Computed values

compound	space group	case	functional	remark	result
monoclinic HfO2	P21/c	In on Hf's site next to Sn on Hf's site	PBE0	-	binding energy of the complex (isolated defects minus complex) for ($\mathrm{In_{Hf}}$–$\mathrm{Sn_{Hf}}$)$^{×}$ formed from $\mathrm{In_{Hf}}^{×}$ + $\mathrm{Sn_{Hf}}^{×}$ 0.05 eV; binding energy of the complex (isolated defects minus complex) for ($\mathrm{In_{Hf}}$–$\mathrm{Sn_{Hf}}$)′ formed from $\mathrm{In_{Hf}}$′ + $\mathrm{Sn_{Hf}}^{×}$ 0.06 eV; binding energy of the complex (isolated defects minus complex) for ($\mathrm{In_{Hf}}$–$\mathrm{Sn_{Hf}}$)′′′ formed from $\mathrm{In_{Hf}}$′ + $\mathrm{Sn_{Hf}}$′′ -0.22 eV
Ca2Sb2O7	Imma	Sb on Ca's site, site 4a at 0 0 0, in the growth that favours it most	r2SCAN with HSE06 band edges	further charges may be stable	formation energy at the VBM for charge state +3 -5.38 eV; formation energy at the VBM for charge state +2 -3.67 eV; formation energy at the VBM for charge state +1 -2.01 eV
tetragonal bismuth copper oxytelluride	P4/nmm, tetragonal	(101)-oriented surface, Bi-terminated, with CuO beneath	r²SCAN	-	displacement of surface bismuth atoms away from the middle of the slab -0.27 Å
hexagonal CGa$_{2}$Mo$_{2}$	P6$_{3}$/mmc, hexagonal	dilute Zr solute	r²SCAN	it replaces Mo; with a chemical potential of -0.23 eV for the replaced atom	heat of solution with respect to the pure elemental solute -1.10 eV
GeAs4Te7	P-3m1	(0001) surface, ending in Te over As, Te and As and, on the other side, ending in Te over As, Te and Ge	r2SCAN+rVV10	-	surface energy averaged over both terminations 0.18 J m⁻²; energy per unit area to cleave the crystal 21.9 meV/Å²; mean direction-averaged surface stress (tensile positive) 0.4 N/m
monoclinic silicon arsenide	-	sulfur-on-arsenic substitution (SAs), 4i site at (0.04, 0, 0.32), under the growth conditions most favorable for the defect	r2SCAN+rVV10 with HSE06 band edges	-	defect formation energy with E$_{F}$ halfway between the VBM and CBM 1.16 eV
LaP5	P21/m	(010) surface, ending in 2 P over P	r²SCAN	-	direction-averaged surface stress (tensile positive) 0.3 N/m
orthorhombic BeMgO$_{2}$	Pna2$_{1}$, orthorhombic	terbium-on-magnesium substitution (TbMg), in the growth limit that most favours this defect	r2SCAN with HSE06 band edges	further charges may be stable	formation energy at the VBM for charge state +1 -3.26 eV; formation energy at the VBM for charge state 0 2.66 eV